Computed values

Within PET-OMAD-S (machine-learned potential), orthorhombic Pd3PtS4 (space group Fmmm) is found to have a formation energy of -0.43 eV per atom.
hexagonal NbAl (space group P6_3/mmc) was studied in r²SCAN, where its density of states within about 0.2 eV of the Fermi level equals 0.551 states/eV per atom, its mean Fermi velocity equals 5.448 10⁵ m/s, its Drude plasma energy (mean over directions) equals 5.336 eV, its Drude plasma energy (in the basal plane) equals 5.918 eV, its Drude plasma energy (along c) equals 3.919 eV and its resistivity times mean free path, ρλ (mean over directions) equals 10.75 10⁻¹⁶ Ω m².
monoclinic aluminum niobate ((001)-plane biaxial strain: +1%) was studied in HSE, where its theoretical band gap equals 5.09 eV.
Ca2AgCuS4 (space group C2/m) was studied in GGA-PBEsol, where its shear modulus (Hill average) equals 22.87 GPa, its Young's modulus (Hill average) equals 60.37 GPa, its Poisson's ratio (Hill average) equals 0.320, its longitudinal speed of sound in a polycrystal equals 4.712 km/s, its transverse speed of sound in a polycrystal equals 2.424 km/s and its elastic Debye temperature equals 296.5 K.
Within r²SCAN+D3(BJ)-ATM, rhombohedral LuGaF6 (space group R-3) (remark: without LO-TO splitting) is found to have a highest zone-center phonon frequency of 629 cm⁻¹.
Within HSE, La2Pt2SbAs (space group C2/m) (remark: doubtful: the cell and its end members may not have kept one structure) is found to have an energy of mixing from LaPtAs and LaPtSb in the P63/mmc structure of 8.284 meV/atom.
Within SevenNet-0 (machine-learned potential), cubic ScAg4Al (space group F-43m) is found to have a formation energy of -0.10 eV per atom.
monoclinic Tl2PbICl3 (space group Cm) was studied in GGA-PBEsol, where its volume equals 37.4 Å³ per atom.
Within r²SCAN, tetragonal Ta8AlGaGe2 (space group P422) is found to have a density of 13.93 g/cm³, a mean distance to the nearest neighbour of 2.638 Å, a lattice constant a of 6.270 Å, a lattice constant c of 5.122 Å, a mean distance from Al to its 10 nearest neighbours of 2.666 Å and a mean distance from Ga to its 10 nearest neighbours of 2.654 Å.
Within PET-OMat-S (machine-learned potential), cubic CaZn (space group Pm-3m) is found to have a highest zone-centre vibration of the computed cell of 163.1 cm⁻¹.
Within HSEsol, CaO2 (space group Immm) (at 10 GPa) is found to have a theoretical smallest direct gap of 4.585 eV.
Within r²SCAN+D3(BJ), tetragonal BaYF5 (space group P4/mmm) is found to have a lowest optical phonon at the zone centre (negative if imaginary) of 97.15 cm⁻¹, a mean electronic relative permittivity of 2.557, a long-wavelength refractive index (mean over directions) of 1.599 and a birefringence (extraordinary less ordinary index) of -0.024.